First-principles data

Calculations on ordered LaNiAs0.5P0.5 (No. 38) with vdW-DF2 yield a density of states within about 0.4 eV of the Fermi energy of 0.520 states/eV per atom.
Calculations on Li2 Pd1 Sb1 (No. 216) with rev-vdW-DF2 yield a density of states within about 0.2 eV of the Fermi energy of 0.332 states/eV per atom and an average Fermi velocity of 7.747 10⁵ m/s.
With PBEsol, we obtain for Cl1 Na1 O2 (No. 15) (uniaxial strain ε = +0.5% along [001]) a static relative permittivity of 4.8.
With MACE-MPA-0 (machine-learned potential), we obtain for C4 Sc4 Ti1 (No. 87) an elastic tensor component C44 of 73.42 GPa, a νH of 0.238, a polycrystalline longitudinal sound velocity of 8.098 km s⁻¹, a shear sound speed (polycrystalline) of 4.749 km s⁻¹ and a ΘD (elastic) of 654.4 K.
Calculations on Al1 As2 Ga2 P1 (No. 119) (uniaxial strain ε = +3% along [100]) with HSE06 yield a calculated direct gap Eg,dir of 1.936 eV.
With PBEsol, we obtain for ordered SrMo0.5W0.5O3 (No. 2) a lowest zone-centre optic mode frequency (negative when imaginary) of 13.73 cm^-1.
Calculations on ordered MgSe0.125S0.125Te0.75 (No. 6) (uniaxial strain ε = +1% along [010]) with HSE06 (remark: without LO-TO splitting) yield an ω_max(Γ) of 311 cm^-1.
Calculations on Sr2Cu3Sn (R-3m) with WC yield a density of states within about 0.2 eV of the Fermi energy of 0.483 states/eV per atom.
Calculations on CaAg2Ge2 (I4/mmm) (-2% uniaxial strain along [110]) with r²SCAN yield a mean strain normal to the load axis of 0.650 %.
Calculations on ordered Mg0.25Cd0.75Te (No. 156) with DD-r²SCANH yield a calculated band-gap energy of 2.29 eV.
Calculations on Nb5 V3 (No. 123) with HSE06 (remark: without LO-TO splitting) yield an ω_max(Γ) of 235 cm^-1.
Calculations on Ta2 V2 W1 (No. 166) with SevenNet-l3i5 (machine-learned potential) yield an E_form of -0.10 eV atom⁻¹.
Calculations on Al1 In1 O3 (No. 148) with r²SCAN yield a CBM effective mass of 0.30 m₀.
Calculations on Hf4Te3Se (C2) with PBEsol yield a VRH shear modulus G of 57.89 GPa, an E_VRH of 149.4 GPa, a highest phonon frequency at q = 0 for the cell used in the calculation of 215.4 cm^-1, a ΔE_mix vs. I41md HfSe and I41md HfTe of 37.37 meV/atom, a νH of 0.290 and a polycrystalline longitudinal sound velocity of 4.187 km s⁻¹.
Calculations on Ca3 S2 Se1 (No. 164) with HLE16 yield a hole conductivity effective mass (directional harmonic mean) of 0.724 m₀.
With r²SCAN, we obtain for ordered In0.6Ga0.4P0.4Sb0.6 (No. 160) (uniaxial strain ε = +0.5% along [0001]) a unit-cell parameter a of 4.327 Å, a lattice constant c of 53.67 Å, a crystal density of 5.217 g/cc, a mean nearest-neighbor separation of 2.618 Å, a min. Sb–1NN distance of 2.645 Å and a distance from Sb to its farthest first-shell neighbor of 2.829 Å.